{"formula": "Cd2SSe", "sg": "Cm", "case": "Cm order with 56% unlike pairs", "xc": "DFT-PBE", "formation energy per atom [eV per atom]": -0.62}
{"formula": "ordered AlAs0.75Sb0.25", "sg": "Cm", "xc": "DFT-PBE", "formation energy per atom [eV per atom]": -0.38}
{"formula": "Ag3As", "sg": "P63/mmc", "xc": "PET-OMAD-S (machine-learned potential)", "formation energy per atom [eV per atom]": 0.14}
{"formula": "HfNbN2", "sg": "Cm", "xc": "DFT-PBEsol", "formation energy per atom [eV per atom]": -1.60}